Relaxed structures from a DFT study of As on Te's site in Mg3CdTe4 (P-43m)

They can include metastable forms and reference structures, such as a clean host or a free molecule. Learned potentials proposed many of the starting structures, and made any amorphous part.

A periodic cell (AsCd6Mg18Te23, charge -1), relaxed in HSE06:
48
Lattice="6.4584 -6.4584 6.4584 6.4584 -6.4584 -6.4584 6.4584 12.9167 0" pbc="T T T"
Cd 6.654 -6.28 -6.275
Te 11.256 -1.663 -4.852
Te 11.309 4.849 -4.86
As 8.134 -4.784 -4.783
Te 8.084 1.624 -4.835
Mg 9.549 -6.339 -3.362
Mg 6.586 -3.36 -3.366
Mg 12.883 -3.236 -3.23
Mg 9.68 -0.029 -3.237
Mg 6.45 3.215 -3.224
Mg 12.91 3.256 -3.237
Mg 9.725 6.456 -3.234
Te 8.118 -8.089 -1.655
Te 11.259 -4.851 -1.651
Te 4.842 -4.795 -1.654
Te 8.069 -1.653 -1.653
Te 14.551 -1.645 -1.647
Te 11.277 1.629 -1.646
Te 4.799 1.654 -1.622
Te 8.096 4.827 -1.644
Mg 9.72 -9.685 -0.023
Cd 6.47 -6.452 -0.035
Cd 12.896 -6.49 -0.022
Mg 3.239 -3.205 -0.02
Mg 9.681 -3.236 -0.025
Mg 16.156 -3.222 0.011
Cd 6.428 -0.023 -0.017
Cd 12.925 0.002 -0.004
Mg 9.684 3.226 -0.001
Cd 6.448 6.447 0.012
Mg 3.088 3.086 0.115
Te 8.095 -4.824 1.64
Te 11.281 -1.639 1.627
Te 8.078 1.629 1.628
Te 14.565 1.64 1.633
Te 11.285 4.829 1.623
Te 8.098 8.099 1.631
Te 11.295 -8.116 1.657
Te 4.8 -1.621 1.659
Mg 9.694 -6.479 3.24
Mg 6.439 -3.227 3.241
Mg 9.673 -0.012 3.23
Mg 12.932 3.247 3.235
Mg 9.704 6.476 3.239
Te 8.114 -1.661 4.833
Te 11.28 1.633 4.814
Te 14.523 4.85 4.847
Te 4.861 -4.861 4.852

A periodic cell (AsCd6Mg18Te23, net moment 1 μB), relaxed in HSE06:
48
Lattice="6.4584 -6.4584 6.4584 6.4584 -6.4584 -6.4584 6.4584 12.9167 0" pbc="T T T"
Cd 6.545 -6.416 -6.288
As 7.974 -4.745 -4.845
Te 11.31 -1.62 -4.799
Te 11.266 4.81 -4.826
Mg 9.686 -6.376 -3.424
Mg 6.469 -3.246 -3.322
Mg 9.674 0.009 -3.238
Mg 6.451 3.226 -3.224
Mg 12.912 3.232 -3.238
Mg 9.684 6.469 -3.247
Te 8.107 -8.002 -1.742
Te 4.833 -4.812 -1.665
Te 11.249 -4.829 -1.694
Te 8.09 -1.657 -1.67
Te 11.32 -11.307 -1.58
Te 14.561 -1.626 -1.626
Te 4.821 1.621 -1.61
Te 11.279 1.636 -1.636
Te 8.1 4.82 -1.637
Te 8.064 11.298 -1.596
Mg 9.676 -9.643 -0.064
Cd 6.461 -6.45 -0.027
Cd 12.886 -6.477 -0.04
Mg 9.68 -3.233 -0.014
Mg 16.143 -3.241 -0.004
Cd 6.486 -0.023 -0.023
Cd 12.915 0.008 0.003
Mg 9.681 3.214 0.015
Cd 6.479 6.459 0
Mg 9.686 9.678 -0.021
Mg 3.276 3.115 0.166
Te 11.242 -8.07 1.616
Te 8.085 -4.822 1.632
Te 14.519 -4.835 1.611
Te 4.847 -1.651 1.613
Te 11.277 -1.642 1.63
Te 14.555 1.668 1.606
Te 11.296 4.827 1.619
Te 8.114 8.085 1.649
Te 8.101 1.594 1.66
Mg 6.482 3.234 3.236
Mg 12.918 3.236 3.236
Mg 9.723 6.456 3.248
Mg 9.662 -6.463 3.25
Mg 6.461 -3.244 3.262
Mg 9.68 -0.057 3.277
Te 11.286 1.617 4.826
Te 8.118 -1.73 4.923

A periodic cell (AsCd6Mg18Te23, charge +5), relaxed in HSE06:
48
Lattice="6.4584 -6.4584 6.4584 6.4584 -6.4584 -6.4584 6.4584 12.9167 0" pbc="T T T"
Te 11.254 4.813 -4.777
Te 11.131 -1.776 -4.686
As 9.476 -3.501 -3.573
Mg 12.875 3.206 -3.254
Mg 9.591 6.41 -3.274
Mg 9.683 0.293 -3.24
Mg 10.106 -7.065 -2.832
Mg 5.795 -2.919 -2.842
Te 11.163 -4.624 -1.895
Te 8.253 -1.858 -1.922
Te 4.83 1.516 -1.772
Te 8.057 4.713 -1.671
Te 11.251 -11.213 -1.64
Te 14.601 -1.569 -1.576
Te 11.319 1.642 -1.598
Te 14.458 4.779 -1.617
Te 11.136 7.957 -1.555
Te 8.095 11.21 -1.62
Mg 3.696 3.705 -0.675
Cd 6.802 6.771 -0.389
Mg 16.183 -3.185 -0.014
Cd 12.902 -0.014 0.015
Mg 15.954 3.084 -0.013
Mg 9.784 3.31 -0.047
Cd 12.853 6.397 0.024
Mg 9.541 9.558 0.053
Mg 9.692 -3.238 0.175
Cd 13.236 -6.87 0.396
Cd 6.095 0.368 0.376
Te 11.091 -8.106 1.541
Te 14.516 -4.769 1.544
Te 4.871 -1.787 1.533
Te 8.187 1.651 1.527
Te 8.062 -4.881 1.553
Te 11.269 -1.628 1.653
Te 14.461 1.581 1.683
Te 11.277 4.815 1.679
Te 8.019 8.007 1.718
Mg 9.513 -6.494 3.191
Mg 6.487 -3.373 3.169
Mg 12.896 -3.25 3.158
Mg 9.684 0.033 3.164
Mg 12.871 3.196 3.225
Mg 6.804 3.297 3.189
Mg 9.723 6.453 3.235
Te 7.987 -1.582 4.684
Te 11.202 1.61 4.823
Cd 12.534 6.109 6.102

A periodic cell (AsCd6Mg18Te23, charge +4, net moment 1 μB), relaxed in HSE06:
48
Lattice="6.4584 -6.4584 6.4584 6.4584 -6.4584 -6.4584 6.4584 12.9167 0" pbc="T T T"
Te 8.075 1.659 -4.81
Te 11.256 4.833 -4.772
Te 11.412 -1.666 -4.702
As 9.666 -3.43 -3.853
Mg 9.783 0.226 -3.266
Mg 9.6 6.441 -3.262
Mg 12.879 3.218 -3.238
Mg 5.9 -2.977 -2.978
Mg 10.12 -6.983 -2.801
Te 8.375 -2.001 -2.096
Te 11.199 -11.179 -1.665
Te 11.426 -4.873 -1.656
Te 4.772 1.573 -1.686
Te 8.067 4.748 -1.67
Te 14.608 -1.567 -1.561
Te 11.314 1.662 -1.575
Te 14.452 4.818 -1.62
Te 11.157 8.013 -1.572
Cd 6.701 6.76 -0.412
Mg 3.454 3.51 -0.298
Mg 9.791 -3.369 0.042
Cd 12.892 -0.021 0.031
Mg 15.959 3.159 0.019
Mg 9.729 3.293 -0.015
Cd 12.86 6.447 0.038
Mg 9.537 9.61 0.025
Cd 13.026 -6.55 0.147
Mg 16.132 -3.2 0.051
Cd 6.099 0.367 0.392
Te 11.135 -8.059 1.537
Te 8.078 -4.839 1.566
Te 4.846 -1.773 1.563
Te 11.254 -1.681 1.603
Te 8.201 1.602 1.589
Te 14.458 1.605 1.683
Te 11.248 4.853 1.657
Te 7.987 8.036 1.664
Mg 9.547 -6.479 3.188
Mg 6.507 -3.324 3.197
Mg 12.871 -3.234 3.201
Mg 9.695 -0.081 3.205
Mg 12.842 3.227 3.203
Mg 9.666 6.476 3.212
Mg 6.776 3.166 3.333
Te 8.019 -1.632 4.79
Te 11.151 1.661 4.786
Te 14.518 4.791 4.819
Cd 12.471 6.129 6.064

A periodic cell (AsCd6Mg18Te23, charge +3), relaxed in DD-RSH-CAM with forces of up to 0.20 eV/Å left:
48
Lattice="6.4584 -6.4584 6.4584 6.4584 -6.4584 -6.4584 6.4584 12.9167 0" pbc="T T T"
Te 11.261 4.847 -4.743
Te 11.332 -2.131 -4.636
Te 8.236 1.547 -4.643
As 9.299 -3.771 -4.243
Mg 9.585 6.486 -3.272
Mg 9.926 -0.075 -3.248
Mg 12.914 3.284 -3.166
Mg 9.951 -6.223 -3.041
Mg 5.753 -2.969 -2.865
Te 8.391 -2.325 -2.28
Te 8.112 -7.893 -1.762
Te 11.189 -11.16 -1.697
Te 4.714 1.621 -1.71
Te 8.088 4.738 -1.69
Te 14.704 -1.63 -1.555
Te 11.351 1.591 -1.615
Te 11.046 8.009 -1.46
Te 11.615 -4.884 -1.374
Mg 3.163 3.425 -0.327
Cd 6.703 6.689 -0.34
Mg 9.754 3.238 -0.063
Mg 15.988 3.306 -0.085
Mg 9.815 -3.389 0.016
Cd 12.982 -0.043 0.01
Cd 12.916 6.439 0.015
Mg 16.155 -3.272 0.127
Mg 9.487 9.689 0.118
Cd 13.108 -6.574 0.273
Cd 6.079 0.417 0.361
Te 11.117 -8.05 1.593
Te 8.005 -4.733 1.591
Te 11.319 -1.7 1.584
Te 4.676 -1.571 1.645
Te 8.235 1.583 1.57
Te 14.525 1.685 1.609
Te 11.273 4.816 1.617
Te 7.968 8.036 1.724
Mg 9.501 -6.415 3.158
Mg 12.907 -3.289 3.192
Mg 6.386 -3.163 3.167
Mg 9.777 -0.073 3.163
Mg 12.861 3.204 3.195
Mg 9.7 6.446 3.191
Mg 6.804 3.029 3.454
Te 7.988 -1.518 4.693
Te 11.197 1.645 4.812
Te 14.504 4.808 4.804
Cd 12.447 6.144 6.062

A periodic cell (AsCd6Mg18Te23, charge +2, net moment 1 μB), relaxed in DD-RSH-CAM with forces of up to 0.16 eV/Å left:
48
Lattice="6.4584 -6.4584 6.4584 6.4584 -6.4584 -6.4584 6.4584 12.9167 0" pbc="T T T"
Te 11.258 4.805 -4.763
Te 8.139 1.588 -4.693
As 8.678 -4.044 -4.061
Mg 6.057 -3.194 -3.269
Mg 9.909 -0.018 -3.343
Mg 9.631 6.483 -3.252
Mg 6.447 3.219 -3.199
Mg 12.934 3.202 -3.224
Mg 9.715 -6.303 -2.984
Te 8.474 -2.258 -2.202
Te 11.236 -11.176 -1.669
Te 8.041 -8.035 -1.661
Te 8.127 4.789 -1.681
Te 11.56 -4.848 -1.571
Te 14.67 -1.631 -1.59
Te 11.325 1.592 -1.625
Te 4.687 1.706 -1.605
Te 11.203 8.066 -1.592
Mg 9.738 3.24 -0.058
Cd 6.548 6.484 -0.106
Mg 9.868 -3.417 0.034
Cd 12.959 -0.054 -0.005
Mg 16.04 3.273 -0.025
Cd 12.882 6.435 0.036
Mg 9.631 9.715 0.017
Cd 13.066 -6.513 0.106
Mg 16.136 -3.296 0.071
Mg 3.222 3.432 0.06
Cd 6.06 0.388 0.387
Te 11.152 -7.993 1.576
Te 8.035 -4.758 1.597
Te 11.297 -1.679 1.616
Te 8.213 1.59 1.597
Te 14.536 1.646 1.614
Te 5.052 4.784 1.616
Te 8.085 8.107 1.622
Te 4.662 -1.569 1.726
Te 11.251 4.82 1.651
Mg 9.576 -6.376 3.219
Mg 6.442 -3.157 3.197
Mg 9.75 -0.054 3.24
Mg 12.878 3.187 3.192
Mg 9.673 6.494 3.2
Mg 6.669 3.22 3.259
Te 8.098 -1.64 4.804
Te 11.265 1.631 4.833
Te 14.542 4.808 4.774
Cd 12.474 6.093 6.059

A periodic cell (AsCd6Mg18Te23, charge +1), relaxed in DD-RSH-CAM:
48
Lattice="6.4584 -6.4584 6.4584 6.4584 -6.4584 -6.4584 6.4584 12.9167 0" pbc="T T T"
Te 11.231 4.803 -4.757
Te 8.125 1.567 -4.719
As 8.351 -4.216 -4.222
Mg 6.033 -3.437 -3.442
Mg 9.844 -0.118 -3.342
Mg 12.898 3.196 -3.196
Mg 9.594 6.472 -3.237
Mg 9.62 -6.216 -3.099
Te 8.405 -2.331 -2.32
Te 11.236 -11.163 -1.661
Te 8.034 -8.026 -1.684
Te 8.089 4.771 -1.686
Te 11.53 -4.896 -1.602
Te 14.644 -1.623 -1.585
Te 11.263 1.569 -1.641
Te 4.696 1.71 -1.598
Te 11.121 8.063 -1.565
Mg 9.805 -3.389 -0.101
Cd 6.569 6.525 -0.096
Mg 3.188 -3.155 0.046
Cd 12.915 -0.041 -0.002
Mg 9.71 3.23 -0.047
Mg 16.028 3.307 -0.03
Cd 12.873 6.461 0.002
Cd 13.037 -6.556 0.08
Mg 16.118 -3.304 0.06
Mg 3.219 3.317 0.244
Cd 6.094 0.362 0.353
Te 11.13 -8.009 1.599
Te 8.04 -4.745 1.576
Te 11.255 -1.704 1.581
Te 8.2 1.596 1.635
Te 14.518 1.655 1.609
Te 5.09 4.838 1.585
Te 11.246 4.831 1.639
Te 8.094 8.143 1.645
Te 4.697 -1.56 1.753
Mg 9.589 -6.358 3.211
Mg 12.878 -3.262 3.225
Mg 6.487 -3.14 3.226
Mg 12.884 3.225 3.201
Mg 9.672 6.496 3.213
Mg 9.743 -0.081 3.256
Mg 6.603 3.238 3.263
Te 8.074 -8.064 4.803
Te 11.274 1.646 4.816
Te 8.171 -1.695 4.869
Cd 12.507 6.169 6.144

A periodic cell (AsCd6Mg18Te23, net moment 1 μB), relaxed in DD-RSH-CAM:
48
Lattice="6.4584 -6.4584 6.4584 6.4584 -6.4584 -6.4584 6.4584 12.9167 0" pbc="T T T"
Cd 6.513 -6.445 -6.219
As 8.142 -4.724 -4.841
Te 11.311 -1.606 -4.8
Te 11.248 4.781 -4.785
Mg 9.596 -6.475 -3.464
Mg 6.431 -3.298 -3.437
Mg 9.649 -0.01 -3.249
Mg 12.904 3.18 -3.221
Mg 9.655 6.451 -3.229
Te 11.19 -4.859 -1.759
Te 8.089 -8.079 -1.714
Te 4.837 -4.829 -1.701
Te 8.055 -1.716 -1.738
Te 14.557 -1.644 -1.642
Te 11.248 1.613 -1.634
Te 4.81 1.657 -1.608
Te 8.089 4.799 -1.637
Te 11.364 -11.283 -1.53
Te 1.642 -1.582 -1.548
Cd 12.866 -6.453 -0.081
Mg 9.664 -3.255 -0.059
Cd 6.471 -0.046 -0.064
Mg 9.662 -9.654 -0.03
Mg 3.264 -3.262 -0.022
Mg 16.138 -3.25 -0.015
Cd 12.914 -0.003 -0.001
Mg 9.687 3.222 0.021
Cd 6.495 6.46 0.013
Cd 12.917 6.451 -0.038
Mg 3.229 3.219 0.112
Te 11.223 -8.047 1.603
Te 8.087 -4.828 1.621
Te 14.511 -4.833 1.601
Te 4.863 -1.686 1.608
Te 11.26 -1.664 1.598
Te 8.091 1.596 1.622
Te 14.54 1.664 1.635
Te 11.296 4.83 1.644
Te 8.147 8.081 1.664
Mg 12.896 -3.235 3.217
Mg 9.709 -0.014 3.223
Mg 6.459 3.208 3.218
Mg 9.676 -6.43 3.257
Mg 6.49 -3.235 3.257
Mg 12.936 3.27 3.27
Mg 9.75 6.463 3.291
Te 8.129 -1.649 4.848
Te 11.304 1.631 4.823

A periodic cell (AsCd6Mg18Te23, charge -1), relaxed in DD-RSH-CAM:
48
Lattice="6.4584 -6.4584 6.4584 6.4584 -6.4584 -6.4584 6.4584 12.9167 0" pbc="T T T"
Cd 6.655 -6.28 -6.274
Te 11.306 4.845 -4.854
As 8.138 -4.779 -4.777
Te 11.249 -1.666 -4.847
Te 8.09 1.628 -4.83
Mg 9.549 -6.339 -3.363
Mg 6.583 -3.361 -3.365
Mg 12.883 -3.236 -3.231
Mg 9.68 -0.029 -3.234
Mg 6.45 3.215 -3.225
Mg 12.912 3.257 -3.236
Mg 9.725 6.457 -3.235
Te 8.123 -8.091 -1.658
Te 4.837 -4.793 -1.658
Te 11.254 -4.848 -1.657
Te 8.072 -1.66 -1.658
Te 14.556 -1.648 -1.653
Te 11.275 1.636 -1.651
Te 4.794 1.657 -1.628
Te 8.101 4.823 -1.65
Mg 9.72 -9.685 -0.022
Cd 6.47 -6.452 -0.034
Cd 12.896 -6.49 -0.023
Mg 3.239 -3.205 -0.02
Mg 9.681 -3.237 -0.024
Mg 16.157 -3.221 0.012
Cd 6.429 -0.022 -0.019
Cd 12.925 0.001 -0.005
Mg 9.685 3.227 -0.001
Cd 6.448 6.446 0.011
Mg 3.088 3.085 0.116
Te 8.099 -4.82 1.646
Te 11.275 -1.642 1.631
Te 8.084 1.632 1.632
Te 14.568 1.644 1.636
Te 11.281 4.825 1.629
Te 8.1 8.103 1.634
Te 11.292 -8.12 1.66
Te 4.797 -1.626 1.662
Mg 9.694 -6.48 3.238
Mg 6.437 -3.228 3.242
Mg 9.673 -0.011 3.233
Mg 12.933 3.248 3.235
Mg 9.704 6.477 3.238
Te 8.07 -8.069 4.843
Te 8.117 -1.668 4.828
Te 11.278 1.639 4.81
Te 11.315 8.058 4.849

A periodic cell (AsCd6Mg18Te23, net moment 1 μB), relaxed in DD-RSH-CAM:
48
Lattice="6.4584 -6.4584 6.4584 6.4584 -6.4584 -6.4584 6.4584 12.9167 0" pbc="T T T"
Cd 6.54 -6.424 -6.292
As 7.977 -4.738 -4.842
Te 11.309 -1.622 -4.795
Te 11.26 4.804 -4.819
Mg 9.69 -6.38 -3.421
Mg 6.466 -3.243 -3.319
Mg 9.674 0.009 -3.239
Mg 6.451 3.226 -3.225
Mg 12.912 3.231 -3.238
Mg 9.682 6.468 -3.247
Te 8.11 -8.007 -1.747
Te 4.828 -4.809 -1.669
Te 11.245 -4.823 -1.699
Te 8.095 -1.66 -1.673
Te 11.315 -11.302 -1.584
Te 14.565 -1.631 -1.629
Te 4.819 1.626 -1.613
Te 11.275 1.64 -1.639
Te 8.102 4.815 -1.64
Te 8.07 11.292 -1.602
Mg 9.676 -9.644 -0.063
Cd 6.46 -6.451 -0.027
Cd 12.887 -6.476 -0.04
Mg 9.68 -3.233 -0.013
Mg 16.143 -3.242 -0.004
Cd 6.488 -0.023 -0.023
Cd 12.915 0.008 0.003
Mg 9.682 3.214 0.015
Cd 6.479 6.459 0
Mg 9.686 9.677 -0.02
Mg 3.28 3.121 0.165
Te 11.238 -8.073 1.619
Te 8.089 -4.819 1.636
Te 14.523 -4.831 1.614
Te 4.844 -1.655 1.616
Te 11.273 -1.646 1.634
Te 14.559 1.672 1.61
Te 11.291 4.823 1.623
Te 8.105 1.599 1.664
Te 8.117 8.089 1.653
Mg 9.663 -6.462 3.25
Mg 6.483 3.235 3.235
Mg 12.917 3.235 3.236
Mg 9.723 6.456 3.248
Mg 6.462 -3.244 3.263
Mg 9.68 -0.057 3.277
Te 11.281 1.621 4.822
Te 8.123 -1.733 4.919

A periodic cell (AsCd6Mg18Te23, charge +5), relaxed in DD-RSH-CAM:
48
Lattice="6.4584 -6.4584 6.4584 6.4584 -6.4584 -6.4584 6.4584 12.9167 0" pbc="T T T"
Te 11.251 4.807 -4.775
Te 11.119 -1.788 -4.683
As 9.472 -3.505 -3.573
Mg 12.875 3.207 -3.254
Mg 9.593 6.407 -3.275
Mg 9.684 0.294 -3.238
Mg 10.106 -7.07 -2.832
Mg 5.789 -2.919 -2.839
Te 11.155 -4.623 -1.9
Te 8.253 -1.865 -1.927
Te 4.829 1.521 -1.778
Te 8.061 4.709 -1.674
Te 11.246 -11.21 -1.645
Te 14.607 -1.573 -1.579
Te 11.315 1.648 -1.601
Te 14.463 4.772 -1.617
Te 11.127 7.961 -1.556
Te 8.098 11.205 -1.624
Mg 3.695 3.704 -0.68
Cd 6.808 6.777 -0.394
Mg 16.182 -3.188 -0.013
Cd 12.902 -0.013 0.015
Mg 15.958 3.084 -0.011
Mg 9.782 3.311 -0.046
Cd 12.853 6.397 0.024
Mg 9.542 9.563 0.056
Mg 9.692 -3.238 0.179
Cd 13.234 -6.866 0.392
Cd 6.1 0.366 0.37
Te 11.088 -8.108 1.547
Te 14.521 -4.767 1.55
Te 4.871 -1.79 1.538
Te 8.189 1.657 1.532
Te 8.066 -4.878 1.559
Te 11.266 -1.632 1.658
Te 14.467 1.585 1.688
Te 11.271 4.813 1.683
Te 8.024 8.014 1.721
Mg 9.514 -6.494 3.192
Mg 6.486 -3.373 3.171
Mg 12.9 -3.249 3.156
Mg 9.685 0.037 3.163
Mg 12.87 3.197 3.222
Mg 6.805 3.299 3.191
Mg 9.721 6.455 3.233
Te 7.992 -1.584 4.678
Te 11.199 1.615 4.818
Cd 12.54 6.115 6.108

A periodic cell (AsCd6Mg18Te23, charge +4, net moment 1 μB), relaxed in DD-RSH-CAM:
48
Lattice="6.4584 -6.4584 6.4584 6.4584 -6.4584 -6.4584 6.4584 12.9167 0" pbc="T T T"
Te 8.088 1.662 -4.803
Te 11.261 4.826 -4.766
Te 11.368 -1.729 -4.676
As 9.554 -3.446 -3.918
Mg 9.77 0.215 -3.252
Mg 9.605 6.431 -3.262
Mg 12.881 3.219 -3.23
Mg 5.865 -2.96 -2.949
Mg 10.122 -6.979 -2.804
Te 8.355 -2.027 -2.099
Te 11.209 -11.181 -1.663
Te 11.417 -4.876 -1.655
Te 4.775 1.579 -1.694
Te 8.07 4.744 -1.669
Te 14.618 -1.572 -1.565
Te 11.307 1.663 -1.578
Te 14.468 4.802 -1.618
Te 11.148 8.004 -1.567
Mg 3.466 3.555 -0.363
Cd 6.721 6.772 -0.412
Mg 9.799 -3.376 0.042
Cd 12.899 -0.021 0.03
Mg 15.976 3.153 0.028
Mg 9.738 3.303 -0.015
Cd 12.876 6.443 0.033
Mg 9.541 9.606 0.035
Cd 13.011 -6.523 0.136
Mg 16.138 -3.2 0.054
Cd 6.098 0.38 0.402
Te 11.135 -8.056 1.543
Te 8.085 -4.833 1.571
Te 4.848 -1.775 1.562
Te 11.252 -1.683 1.605
Te 8.209 1.624 1.59
Te 14.47 1.605 1.691
Te 11.254 4.853 1.663
Te 7.994 8.038 1.681
Mg 9.548 -6.478 3.187
Mg 6.508 -3.324 3.194
Mg 12.879 -3.231 3.196
Mg 9.702 -0.061 3.19
Mg 12.847 3.225 3.202
Mg 9.675 6.475 3.217
Mg 6.774 3.147 3.358
Te 8.009 -1.6 4.761
Te 11.155 1.664 4.789
Te 14.533 4.78 4.816
Cd 12.491 6.129 6.075
